free-standing ZrO2 slab (parent phase: non-polar orthorhombic Pbcn, orientation: (110), cation layers: 2), indices defined for lattice constants 5.0, 5.6, 5.2 Å, nothing adsorbed, not allowed to lower its symmetry
functional: one-shot HSE06 on r²SCAN+rVV10 orbitals and geometries
remark: not checked against measurements; the Pbcn crystal isn't quite a minimum; keeps its phase only while its symmetry is held; the k-mesh can miss a band edge
mean ionization potential (IP) of the top and bottom surfaces: 7.43 eV
mean of the top- and bottom-surface EAs: 1.68 eV
calculated electronic band gap (counting any surface states): 5.75 eV

free-standing HfO2 slab (parent phase: tetragonal P42/nmc, orientation: (110), cation layers: 6), reference cell for hkl: 3.6 × 3.6 × 5.2 Å, O → NH substitutions per face: 1 per 26 Å²
functional: r²SCAN+rVV10
remark: not checked against measurements; the film left that phase as it relaxed, and what it became depends on the search; sensitive to the arrangement of H; the k-mesh can miss a band edge
mean ionization potential (IP) of the top and bottom surfaces: 5.75 eV
mean of the top- and bottom-surface EAs: 2.35 eV
calculated electronic band gap (counting any surface states): 3.40 eV

M-phase (P21/c) Hf0.5Zr0.5O2 (001) film with 12 layers of metal ions and vacuum on both sides, Hf and Zr ordered on alternating planes, unpassivated
functional: r²SCAN+rVV10
remark: the same calculation in HSE06 missed its lab check; the k-mesh can miss a band edge
IP (bulk VBM, higher-vacuum-level side): 7.81 eV
ionization energy from the bulk VBM at the surface with the lower vacuum level: 7.52 eV